{"formula": "Br4 Cs1 Li3", "sg": "Pm-3m, no. 221", "xc": "DFT (PBEsol)", "mean electronic relative permittivity": 3.047, "long-wavelength refractive index (mean over directions)": 1.746, "birefringence (extraordinary less ordinary index)": 0.000}
{"formula": "Mg3 S4 Zn1", "sg": "P-43m, no. 215", "xc": "r2SCAN meta-GGA", "mean electronic relative permittivity": 4.130, "long-wavelength refractive index (mean over directions)": 2.032, "birefringence (extraordinary less ordinary index)": 0.000}
{"formula": "Cu2 S4 Si1 Zn1", "sg": "Pmn2₁, no. 31", "case": "[001] axis strained by +2.25%, remaining dimensions unchanged", "xc": "r²SCAN+D3(BJ)-ATM", "mean electronic relative permittivity": 6.693, "long-wavelength refractive index (mean over directions)": 2.587}
{"formula": "Ca1 H2 Pt1", "sg": "R-3m, no. 166", "xc": "DFT (PBEsol)", "remark": "doubtful", "mean electronic relative permittivity": 13.45, "long-wavelength refractive index (mean over directions)": 3.668}
{"formula": "S2 Se2 Te3 Y4", "sg": "C2, no. 5", "xc": "r2SCAN meta-GGA", "mean electronic relative permittivity": 7.445, "long-wavelength refractive index (mean over directions)": 2.729}
{"formula": "Cd2 Ge1 N4 Sn1", "sg": "I-4, no. 82", "xc": "AK13", "remark": "doubtful", "mean electronic relative permittivity": 6.694, "long-wavelength refractive index (mean over directions)": 2.587}
{"formula": "Ge1 In2 K2 O12 Si3", "sg": "P1, no. 1", "xc": "DFT (PBEsol)", "mean electronic relative permittivity": 3.257, "long-wavelength refractive index (mean over directions)": 1.805}
{"formula": "Al1 Cu1 Te2", "sg": "I-42d, no. 122", "xc": "PBEsol+U", "mean electronic relative permittivity": 8.991, "long-wavelength refractive index (mean over directions)": 2.998, "experiment": "refractive index 3.3 (chalcopyrite)"}
{"formula": "Ca2 Cu1 In1 S4", "sg": "I-42m, no. 121", "xc": "DFT (PBEsol)", "remark": "doubtful", "mean electronic relative permittivity": 6.303, "mean lattice thermal conductivity at 300 K [W/(m K)]": 1.974, "lattice thermal conductivity across the c axis at 300 K [W/(m K)]": 2.546, "lattice thermal conductivity along the c axis at 300 K [W/(m K)]": 0.829, "mean lattice thermal conductivity at 300 K with a single isotope of each element [W/(m K)]": 1.977, "long-wavelength refractive index (mean over directions)": 2.510}
{"formula": "Br2 Cl1 Cs3 I3 K3", "sg": "Cm, no. 8", "xc": "r2SCAN meta-GGA", "mean electronic relative permittivity": 2.580, "long-wavelength refractive index (mean over directions)": 1.606}
{"formula": "I5 Li2 Rb3", "sg": "Immm, no. 71", "xc": "AK13", "mean electronic relative permittivity": 2.698, "long-wavelength refractive index (mean over directions)": 1.643}
{"formula": "La3YIn4O12", "sg": "Pm", "xc": "DFT (PBEsol)", "mean electronic relative permittivity": 4.887, "long-wavelength refractive index (mean over directions)": 2.211}
{"formula": "Na1 Nb1 O2", "sg": "R3m, no. 160", "xc": "r²SCAN+D3(BJ)-ATM", "mean electronic relative permittivity": 7.674, "long-wavelength refractive index (mean over directions)": 2.770}
{"formula": "cubic double perovskite Ba₂ScTaO₆", "xc": "r2SCAN meta-GGA", "mean electronic relative permittivity": 4.552, "long-wavelength refractive index (mean over directions)": 2.134, "birefringence (extraordinary less ordinary index)": 0.000}
{"formula": "Cs1 K1 Se1", "sg": "C2/m, no. 12", "case": "same cell size and shape as CsTlSe", "xc": "r²SCAN+D4", "mean electronic relative permittivity": 3.510, "long-wavelength refractive index (mean over directions)": 1.873}
{"formula": "K1 Te1", "sg": "Pbam, no. 55", "case": "ε_biax = -1.6% in the (001) plane", "xc": "r2SCAN meta-GGA", "remark": "doubtful", "mean electronic relative permittivity": 6.479, "long-wavelength refractive index (mean over directions)": 2.545}
{"formula": "Al5 As2 P2 Sb1", "sg": "Imm2, no. 44", "xc": "DFT (PBEsol)", "remark": "doubtful", "mean electronic relative permittivity": 9.742, "long-wavelength refractive index (mean over directions)": 3.121}
{"formula": "Cl3 F3 Fr2 Ga1 Na1", "sg": "Fmm2, no. 42", "xc": "N12", "mean electronic relative permittivity": 2.527, "long-wavelength refractive index (mean over directions)": 1.590}
{"formula": "Mg4 Pb1 Se1 Te4", "sg": "I4/mmm, no. 139", "case": "under 4 GPa pressure", "xc": "r2SCAN meta-GGA", "remark": "doubtful", "mean electronic relative permittivity": 9.884, "long-wavelength refractive index (mean over directions)": 3.144}
{"formula": "KAgF6", "sg": "R-3m", "case": "at 6 GPa", "xc": "DFT (PBEsol)", "remark": "doubtful", "mean electronic relative permittivity": 3.804, "long-wavelength refractive index (mean over directions)": 1.950}
{"formula": "Al1 La1 Li2 Te4", "sg": "P2/m, no. 10", "xc": "r²SCAN+D3(BJ)", "remark": "doubtful", "mean electronic relative permittivity": 8.923, "long-wavelength refractive index (mean over directions)": 2.987}
{"formula": "Br1 Cs4 I1 O1", "sg": "I4mm, no. 107", "xc": "r²SCAN+D3(BJ)-ATM", "remark": "doubtful", "mean electronic relative permittivity": 2.782, "long-wavelength refractive index (mean over directions)": 1.668}
{"formula": "H6 K1 Na1 Rb1 Rh1", "sg": "P3m1, no. 156", "xc": "DFT-LDA", "mean electronic relative permittivity": 2.964, "long-wavelength refractive index (mean over directions)": 1.722, "birefringence (extraordinary less ordinary index)": -0.027}
{"formula": "Al1 Ga1 S4 Sr1", "sg": "P4/nbm, no. 125", "xc": "r²SCAN+D3(BJ)-ATM", "mean electronic relative permittivity": 4.531, "long-wavelength refractive index (mean over directions)": 2.129, "birefringence (extraordinary less ordinary index)": 0.143}
{"formula": "Mo1 O8 V2", "sg": "Cmm2, no. 35", "case": "ε_biax = +1% in the (001) plane", "xc": "DFT (PBEsol)", "remark": "doubtful", "mean electronic relative permittivity": 6.695, "long-wavelength refractive index (mean over directions)": 2.587}
{"formula": "Hf1 O3 Pb1", "sg": "Cm, no. 8", "xc": "r2SCAN meta-GGA", "mean electronic relative permittivity": 5.426, "long-wavelength refractive index (mean over directions)": 2.329}
{"formula": "cubic KTaO₃", "case": "+3.6% shear deformation between [001] and [110]", "xc": "DFT (PBEsol)", "mean electronic relative permittivity": 5.468, "long-wavelength refractive index (mean over directions)": 2.338, "experiment": "unstrained KTaO3 (Pm-3m): electronic permittivity 4.592; unstrained KTaO3 (cubic perovskite, Pm-3m): refractive index 2.24 (single crystal, paraelectric phase)"}
{"formula": "H4 Li4 O3 S1", "sg": "Pm, no. 6", "xc": "DFT (PBEsol)", "mean electronic relative permittivity": 2.893, "long-wavelength refractive index (mean over directions)": 1.701}
{"formula": "Cs2P2SO5", "sg": "Imm2", "xc": "DFT (PBEsol)", "mean electronic relative permittivity": 2.447, "long-wavelength refractive index (mean over directions)": 1.564}
{"formula": "K2 Mg1 Na2 P4 Zn3", "sg": "Fmm2, no. 42", "xc": "DFT (PBEsol)", "remark": "doubtful", "mean electronic relative permittivity": 8.338, "long-wavelength refractive index (mean over directions)": 2.888}
{"formula": "Cu1 Nb1 O3", "sg": "C2/m, no. 12", "xc": "DFT (PBEsol)", "remark": "doubtful", "mean electronic relative permittivity": 6.421, "long-wavelength refractive index (mean over directions)": 2.534}
{"formula": "Ba2 O9 Sc4 Sr1", "sg": "R-3m, no. 166", "xc": "DFT (PBEsol)", "mean electronic relative permittivity": 4.674, "long-wavelength refractive index (mean over directions)": 2.162, "birefringence (extraordinary less ordinary index)": 0.079}